* (110)-oriented Au₄PtY₅ surface [P4/mmm, No. 123], 5.0 Å thick layer: DFT-r2SCAN mean distance to the nearest neighbour 2.857 Å, distance between the film's outermost nuclei 2.595 Å, shortest distance between two atoms 2.772 Å
* gadolinium pyrosilicate (Gd₂Si₂O₇) [P2₁/c, No. 14], neutral V_O (site 4 of 4), 44-site supercell: DFT-r2SCAN computed widest gap near the Fermi level 2.653 eV, computed gap between filled and empty levels 2.653 eV
* Sc₄O [C2/c, No. 15]: r2SCAN+rVV10 density of states within about 0.4 eV of the Fermi level 1.337 states/eV per atom
* (100)-oriented Cu₂BaSi surface [Pmmn, No. 59], 8.3 Å thick layer: DFT-PBEsol work function 3.08 eV
* In₂ZnGeN₄ [I4̄2m, No. 121], Au_Zn, sublattice concentration 1/4: DFT-HSE06 computed widest gap near the Fermi level 0.372 eV, computed gap between filled and empty levels 0.000 eV
* PtLaGe₂ [Cmcm, No. 63]: DFT-HSE06 bulk modulus 109 GPa
* Cs3AuO [P63/mmc]: DFT-r2SCAN computed widest gap near the Fermi level 1.656 eV, computed gap between filled and empty levels 1.656 eV
* Au5Ag2In3 [C2/c], (001) surface, 7.7 Å film: SOGGA work function 4.47 eV
* molybdenum triboride (MoB₃) [R3̄m, No. 166], C_B, sublattice concentration 1/24: TM (remark: doubtful: it includes the strain energy of another functional's geometry) substitution energy 1.09 eV
* SnPb2Si3C4Ge2 [P1]: MS2 density of states within about 0.4 eV of the Fermi level 0.257 states/eV per atom
* YSc5SiSe3S2 [Cm]: N12 density of states within about 0.4 eV of the Fermi level 0.471 states/eV per atom
* Sn₃HfS₄Se₄ [Cm, No. 8]: TM mean electron effective mass 0.45 electron masses
* (112̄0)-oriented CuYMgP₂ surface [P3m1, No. 156], 4.0 Å thick layer: r2SCAN+D3(BJ) ionization potential 4.19 eV
* VMg₆CaO₈ [P4/mmm, No. 123], neutral vanadium antisite on the Mg site (site 2 of 3), 32-site supercell: DFT-PBEsol (remark: doubtful: the moment doesn't fit the electron count, so bands are partly filled on this k-mesh) net spin moment of the cell 8.875 μB, largest spin moment on one atom 2.309 μB
* (010)-oriented Cd₃Mg₂S₂Se₃ surface [Cm, No. 8], 8.4 Å thick layer: PBEsol+D3(BJ) (remark: doubtful: it includes the strain energy of another functional's geometry) surface energy 0.63 J/m²
* AlCu₄Sc [F4̄3m, No. 216], Sn_Al, sublattice concentration 1/4: DFT-HSE06 substitution energy 0.11 eV